Computed values

formula & space group & functional & remark & m_e* [m₀] & observed \\
\hline
α-Bi2Te3 & - & r2SCAN+D4 & - & 0.13 & electron mass = 0.58 m_e (tetradymite, density-of-states) \\
K2MgCrF6 & I4/mmm & vdW-DF-cx+U & - & 3.28 & - \\
orthorhombic WMoTe4 & Pmmn, No. 59 & rev-vdW-DF2 & doubtful & 0.47 & - \\
cubic Sn3Si5 & P-43m, No. 215 & PBE & - & 0.17 & - \\